DFT-r2SCAN predicts that a TiSi₂(1 1 2) slab (space group I4₁/amd) has a work function of 4.32 eV. In experiments on TiSi2 (Fddd), the work function is 3.95 eV.

DFT-r2SCAN predicts that Er₂OS₂ (space group Pnma) has a formation energy of -2.89 eV/atom.

DFT-r2SCAN predicts that Ba₇Sr₁₆MgFe₁₆N₃₂ (space group Pm) has a volume of 18.7 Å³/atom.

r2SCAN+rVV10 gives a GeTa₄Te₄(1 2 0) slab (space group Ibam) a surface energy of 0.17 J/m2.

DFT-HSE06 gives Zn2GeSiP4 (space group I-4) a calculated least direct gap of 2.07 eV and a calculated band gap with spin-orbit coupling of 1.87 eV.

r2SCAN+rVV10 predicts that Cs9AsTe3 (space group P2/m) has a bulk modulus of 12 GPa.

r2SCAN+U predicts that Sr2GaV2O9 (space group P21/m) has a shear modulus of 36 GPa and a Young's modulus of 92 GPa.

r2SCAN+U+rVV10 predicts that CuCrO₄ (space group P1̄) has a shear modulus of 36 GPa and a Young's modulus of 90 GPa.

r2SCAN+rVV10 predicts that In3AsSe3 (space group Cm) has a binding energy of a hydrogen-like donor of 8.8 meV, an orbital radius of a hydrogen-like donor of 64.0 Å and a static permittivity that screens a point charge of 12.9.

DFT-r2SCAN gives LaLuSi₂Se₆ (space group R3) a volume of 29.0 Å³/atom.

DFT-HSE06 gives HfTi₇N₈ (space group Fm3̄m) a calculated band gap of 0.00 eV.

r2SCAN+rVV10 gives PbZn(BO3)2 (space group P21/c) a bulk modulus of 151 GPa.

DFT-r2SCAN gives Lu₃AsSe₃ (space group I4₁32) a bulk modulus of 57 GPa.

r2SCAN+U gives Co2Pt3O8 (space group R-3m) a volume of 11.7 Å³/atom.

r2SCAN+rVV10, harmonic gives NaCl-type SnSe a highest phonon at Γ without the LO shift by r2SCAN of -36 cm⁻¹ and a top of the phonon spectrum by r2SCAN of 171 cm⁻¹.

DFT-r2SCAN predicts that Ca5Sn2As6 (space group P2/m) has a net magnetic moment of 0.00 μB/atom.

r2SCAN+rVV10 predicts that Rb₂CaH₂F₂ (space group I4/mmm) has a formation energy of -2.00 eV/atom.

r2SCAN+rVV10 predicts that KAgTeS₃ (space group P2₁/c) has a net magnetic moment of 0.00 μB/atom.

DFT-PBEsol predicts that a Zr₃TaN₄(1 0 0) slab (space group Pm3̄m) has a surface energy of 1.61 J/m2.

G0W0@r2SCAN gives Rb₃Mg₂ZnAs₃ (space group Pmmn) a calculated band gap by G0W0 of 1.95 eV.

the study of adsorption in HSE06 (starting from r2SCAN's structures) predicts that the (010) surface of AlSi4C4N (space group Cmc21) has an adsorption energy of O by HSE06 of 0.31 eV, an adsorption energy of S by HSE06 of -0.93 eV and an adsorption energy of O less that of S by HSE06 of 1.24 eV.

DFT-r2SCAN predicts that YGaSn₂ (space group Pmma) (spin-restricted) has a volume of 24.7 Å³/atom.

r2SCAN+rVV10 gives Mg₃Hg₂Se₅ (space group I4̄m2) a bulk modulus of 52 GPa.

DFT-r2SCAN predicts that a SrCuGa(2 0 1) slab (space group P2₁3) has a surface energy of 0.86 J/m2.

HSE06 with spin-orbit coupling where it matters, at 300 K predicts that Nd4O5Te (space group P-3m1) (remark: without spin-orbit coupling) has a density-of-states mass of the electrons in HSE06 of 1.03 mₑ.

r2SCAN+rVV10 predicts that a Ti₃V₂As₃(0001) slab (space group P6₃/mcm) has a surface energy of 1.60 J/m2.

r2SCAN+rVV10 predicts that Ag (space group P-3m1) has a formation energy of 0.08 eV/atom.

DFT-r2SCAN gives a BeAl₂C₂(2 0 1) slab (space group P4̄m2) a surface energy of 1.94 J/m2.

r2SCAN+rVV10 gives In₂SeS₂ (space group Cc) a shear modulus of 15 GPa and a Young's modulus of 37 GPa.

DFT-r2SCAN predicts that a Na₂MgGeO₄(2 3 0) slab (space group Pc) (remark: may be polar) has a surface energy of 0.93 J/m2.

RPBE gives a Ti₂CdN(0001) slab (space group P3̄m1) (slab: large) an adsorption energy of CO by RPBE of 0.12 eV.

DFT-PBEsol gives ThTaN3 (space group Pmn21) a bulk modulus of 240 GPa.